Ga3P2Se [P-3m1]
functional: r²SCAN+rVV10
incompressibility: 50 GPa

GaSbO4 [Cmmm]
functional: r2SCAN
heat of formation: -1.78 eV per atom

LuO₃Y [#194]
functional: r2SCAN
density: 7.08 g/cm3
energy above the lowest-energy combination of other phases: 75 meV per atom
crystal binding energy relative to isolated atoms: 7.18 eV per atom

(112̄0)-oriented NNaSn surface [#160]
functional: r²SCAN+rVV10
E_surf: 1.01 J/m2

SrNbO3 [Pnma]
functional: r2SCAN
spectral width of the transparent region above the lowest plasmon frequency: 2.72 eV
energy width of the hyperbolic regime: 0.00 eV
CIELAB chroma C*ab: 88
CIE L*: 63
a* (CIE 1976 L*a*b*): 48
CIE 1976 colour parameter b*: 74

MgO₁₁Ta₄ [#5]
functional: r2SCAN
modulus of rigidity: 86 GPa
Young's modulus: 217 GPa

Li2Rh3Si5 [Ibam]
functional: r2SCAN
magnetization M: 0.00 μ_B/atom

Pt3AsTe [R-3m]
functional: r²SCAN+D4
density: 13.43 g/cm3
energy above the lowest-energy combination of other phases: 59 meV per atom
density of states at the Fermi energy: 0.32 per eV per atom